| Compound | Space group | System | Method | Computed band gap [eV] |
|---|---|---|---|---|
| PdNiSn | P4/nmm, No. 129 | - | HSE06 | 0.00 |
| VHf2TaSi4 | Pmmm, No. 47 | at 3 GPa | r2SCAN | 0.00 |